First-principles data

CaScGa in P6_3/mmc was studied in N12, where its formation energy per atom equals -0.33 eV atom⁻¹.
Na2InGaSe4 in I-4 was studied in AM05+SOC (remark: doubtful: it includes the strain energy of another functional's geometry), where its formation energy per atom equals -0.81 eV atom⁻¹.
L21 MnPd2In was studied in PET-OMat-S (machine-learned potential), where its formation energy per atom equals -0.40 eV atom⁻¹.
La2WN4 in Fddd was studied in PET-MAD-S 1.6+D3(BJ) (machine-learned potential), where its formation energy per atom equals -1.48 eV atom⁻¹.